- double perovskite Cs₂NaSbCl₆ (Fm-3m), neutral vacancy on the Cs sublattice, 30-atom cell: DFT (r2SCAN) mean outward shift of the defect site's first shell of neighbours 0.073 Å, largest shift of a host atom 0.124 Å
- Mg<sub>3</sub>Cd<sub>2</sub>ZnSe<sub>6</sub> (P3m1, #156), neutral Mg vacancy (site 1 of 3), 48-atom cell, from the pure elements: SevenNet-0 (machine-learned potential) formation energy 3.94 eV
- SrIrGe3 (I4mm), (100) surface, 8.9 Å film: r2SCAN+SOC density of states within about 0.2 eV of the Fermi level 0.440 states/eV per atom
- Ta<sub>4</sub>MoS<sub>3</sub>Se<sub>7</sub> (Cm, #8), substitutional Cl impurity at the S site (site 1 of 3), 1 in 9: r2SCAN+SOC (remark: doubtful: it includes the strain energy of another functional's geometry) substitution energy -0.53 eV